[r2SCAN+rVV10] EuAgSb in P63/mmc: mean Bader atomic volume of europium = 21.2 Å^3, mean Bader atomic volume of silver = 23.7 Å^3, mean Bader atomic volume of antimony = 34.2 Å^3